DFT results

compound & symmetry & case & theory & remark & ¹¹⁹Sn isotropic hyperfine parameter [MHz] & ¹¹⁹Sn dipolar hyperfine coupling T (A∥ = a_iso + 2T) [MHz] \\
\hline
rutile SnO2 & P42/mnm & Al on Sn's site next to In on Sn's site, charge -1, spin 1/2, about Cs symmetry, nucleus: Sn with 6 O at 2.06 to 2.10 Å, 3.56 Å from the atom with the most spin & r²SCAN on HSE06 geometries & the isotropic part lacks core polarization & 39.7 & -0.42 \\